La-Pd-Zn-In compound LaPdZn₂In [Imm2] | DFT-r2SCAN | calculated energy gap: 0.0 eV